GW (G₀W₀@r²SCAN) gives C10H10Br2CdN6O2 in P-1, #2 (same cell size and shape as C10H10Cl2CdN6O2) a computed band gap of 4.6 eV.

r2SCAN meta-GGA predicts that Nb3B4 in Immm, #71 has a N(E) within ~0.2 eV of EF of 0.279 states/eV per atom, a GH of 215.0 GPa, a polycrystalline Young's modulus (Hill) of 514.8 GPa, a Poisson's ratio (Voigt–Reuss–Hill average) of 0.197, a polycrystalline longitudinal sound velocity of 8.833 km s⁻¹ and a polycrystalline shear wave velocity of 5.426 km s⁻¹.

PBEsol+SOC predicts that EuPd5 in P6/mmm, #191 (same cell size and shape as EuNi5) has a total magnetic moment per atom of 1.1 μB/atom.

DFT (PBEsol) predicts that TaCu3 in Pmmn, #59 has a density of 11.96 g/cm3, a ⟨dNN⟩ of 2.532 Å, a length of lattice vector a of 4.265 Å, a length of lattice vector b of 5.584 Å, a c-axis lattice parameter of 4.332 Å and a mean bond length between the Ta site and its 12 nearest neighbours of 2.644 Å.

DFT (PBEsol) predicts that WCrNi6 in Pmm2, #25 (-1% uniaxial strain parallel to [010]) has a N(E) within ~0.4 eV of EF of 0.920 states/eV per atom, a maximum site-projected spin moment of 1.258 μB, an elastic strain energy of 1.177 meV/atom and a tension-positive uniaxial stress of -3.547 GPa.

r2SCAN meta-GGA gives CdPb2SnS4 in C2/m, #12 a lowest q = 0 optical phonon frequency ν_opt (minus sign if imaginary) of 44.24 1/cm.

HSE06 hybrid DFT predicts that LiSc2BiO6 in R3, #146 has a computed band gap of 3.9 eV.

r2SCAN meta-GGA gives Ni6IrCo in P4/mmm a ΔHf of 0.0 eV atom⁻¹.

rVV10 predicts that C4HN5 in P21/c (+1.6% biaxial strain in the (010) plane) has an effective mass of electrons of 2.65 m0.

vdW-DF2 gives ScRuIn5 in P4/mmm, #123 a N(E) within ~0.2 eV of EF of 0.560 states/eV per atom.

r2SCAN meta-GGA gives MgLi2SiTe4 in I-42m (remark: doubtful) a hole effective mass (harmonic mean over directions) of 1.007 m0.

r2SCAN meta-GGA gives Zr3TaSe8 in C2/m, #12 (remark: doubtful: it includes the strain energy of another functional's geometry) a total energy with respect to the R-3m-ordered phase of 0.042 meV/atom.

r2SCAN meta-GGA gives CoNi2Cu2 in Imm2, #44 a ΔHf of 0.1 eV atom⁻¹.

r2SCAN meta-GGA gives SrPd2In in Pmma, #51 a cell volume per atom of 23 Å3/atom.

rev-vdW-DF2 predicts that ZrHfS3Se in Cm, #8 has a ΔHf of -1.6 eV atom⁻¹.

DFT (PBEsol) predicts that Hg2Pb3SnS6 in P3m1, #156 has a density of 7.876 g/cm3, a ⟨dNN⟩ of 2.842 Å, a length of lattice vector a of 4.062 Å, a c-axis lattice parameter of 19.68 Å and a mean bond length between the Hg site and its 6 nearest neighbours of 2.782 Å.

DD-r²SCANH predicts that Ba2MgSeO6 in Fm-3m (+2.4% biaxial strain in the (001) plane) has an energy at which optical absorption first reaches 10 per micrometre of 5.126 eV, a reflectance at 589 nm of 10.12 %, a refractive index at a wavelength of 589 nm of 1.933, a k at 589 nm of 0.000, a refractive index at a wavelength of 193 nm of 1.984 and a k at 193 nm of 0.168.

HSE06 hybrid DFT gives TiNiCu2 in P2_1/m, #11 (-1% biaxial strain parallel to (001)) a computed band gap of 0.0 eV.

PET-OMat-S (machine-learned potential) predicts that Ca2Pd3As in R-3m, #166 has a cell volume per atom of 19 Å3/atom.

r²SCAN+rVV10 gives CaY3Al8 in R3m, #160 (-2% biaxial strain parallel to (0001)) a computed band gap of 0.0 eV.

SevenNet-0 (machine-learned potential) predicts that Fe2CoPdNi4 in P4/mmm, #123 has a GH of 42.41 GPa, a polycrystalline Young's modulus (Hill) of 117.5 GPa, a C11 of 196.6 GPa, a C12 of 180.2 GPa, a C13 of 139.5 GPa and a C33 of 218.5 GPa.

r²SCAN+rVV10 predicts that Ga4Al4Se7S in P3m1, #156 (at a pressure of 3 GPa) has a computed Eg^dir of 1.611 eV.

HSE06 hybrid DFT predicts that BeHg3S4 in R3m, #160 has a ΔHf of -0.3 eV atom⁻¹.

r²SCAN+SOC predicts that LuIrAl in P-62m, #189 (-3.6% biaxial strain in (0001), no Poisson relaxation) has a N(E) within ~0.2 eV of EF of 0.612 states/eV per atom, an elastic strain energy of 45.04 meV/atom and a mean in-plane stress (negative in compression) of -11.93 GPa.